Simulation summary

## ZrB₂ [P6/mmm, No. 191], vanadium impurity atoms dissolved, rich limits set by the pure elements or spontaneous vacancies, ignoring other compounds
PBEsol on r2SCAN geometries results
remark: the same calculation in r2SCAN missed its lab check; may not be converged with the cell's size; this route is in doubt
activation energy for Zr-vacancy-mediated diffusion at equilibrium under Zr-rich conditions, referenced to the most stable site: 11.11 eV
equilibrium activation energy for diffusion by the Zr vacancy mechanism, relative to its most stable site (B-rich limit): 7.87 eV

## ZrN [Fm3̄m, No. 225], beryllium impurity atoms dissolved, rich limits set by the pure elements or spontaneous vacancies, ignoring other compounds
r²SCAN results
remark: this method missed its lab check
activation energy for Zr-vacancy-mediated diffusion at equilibrium under Zr-rich conditions, referenced to the most stable site: 6.30 eV
equilibrium activation energy for diffusion by the N vacancy mechanism, relative to its most stable site (Zr-rich limit): 3.38 eV
equilibrium activation energy for diffusion by the Zr vacancy mechanism, relative to its most stable site (N-rich limit): 2.87 eV
activation energy for N-vacancy-mediated diffusion at equilibrium under N-rich conditions, referenced to the most stable site: 8.82 eV